Calculated properties

r2SCAN gives an O atom (bonded to 3 Ga at 1.83 to 1.93 Å) (the lower in coupling of 2 such) in amorphous Ga-Zn-O with Ga:Zn = 5:1 (melt-quench model no. 8, without defects) (remark: such values missed their lab check; a learned potential made the glass) a ¹⁷O quadrupole coupling constant (C_Q) of 5.42 MHz and an electric-field-gradient (EFG) asymmetry η of 0.72.

HSE06 on r2SCAN geometries gives an In atom (bonded to 6 O at 2.11 to 2.52 Å) in amorphous In-Ga-O with In:Ga = 2:1 (melt-quench model no. 6, without defects) (remark: such values missed their lab check, which had only other elements; a learned potential made the glass) a C_Q (e²qQ/h) of ¹¹⁵In of 210 MHz.